Simulation summary

When EuY2F8 (space group Cm) is calculated with DFT-r2SCAN, the electron effective mass at 11° from the normal to the ab plane is 0.85 m0, the effective mass m_n* for electrons 11° away from the a axis is 0.94 m0 and the effective electron mass in the b direction is 1.1 m0.
When monoclinic C₄H₄Al₂Br₆N₂ (space group No. 14) is calculated with r²SCAN+rVV10, the m_e* (2° from [001]) is 8.3 m0 and the effective electron mass in the b direction is 22 m0.
We ran r²SCAN+U on trigonal CrKMo₂O₈ (space group No. 164) and found that its m_e* in the ab plane is 1.6 m0 and its m_e* along c is 35 m0.
We ran DFT-r2SCAN on trigonal CaCrIrO₆ (space group No. 163) and found that its m_e* in the ab plane is 2.5 m0 and its m_e* along c is 8.8 m0.